HSE06 hybrid DFT predicts that Hf₂BiN (P6₃/mmc, No. 194) has a lowest optical phonon frequency at Γ (imaginary shown as negative) of 59.41 cm⁻¹. DFT (PBEsol) predicts that YSc₂InN₄ (Cmmm, No. 65) has a lowest optical phonon frequency at Γ (imaginary shown as negative) of 115.0 cm⁻¹. r2SCAN+D3(BJ) gives SrPtTeO6 (P312) (-4.5% biaxial strain in the (0001) plane) a lowest optical phonon frequency at Γ (imaginary shown as negative) of 127.7 cm⁻¹, an average ε∞ of 3.899, a mean long-wavelength refractive index of 1.974 and a Δn (ne − no) of -0.300. HSE06 hybrid DFT gives Ta₃Ag (Pm3̄n, No. 223) a lowest optical phonon frequency at Γ (imaginary shown as negative) of 56.07 cm⁻¹.